Q: What does r2SCAN+rVV10 give for AgPbOBr (P4/nmm) (at 2 GPa)?
A: The theoretical lowest direct bandgap is 0.814 eV.

Task: estimate the DFT-r2SCAN result for ordered Hg0.5Zn0.5Se0.5Te0.5 (Pmn2_1) (-1% uniaxial deformation along [100]) (remark: doubtful: the gap is so narrow that the bands may be crossed or inverted).
Answer: theoretical lowest direct bandgap 0.120 eV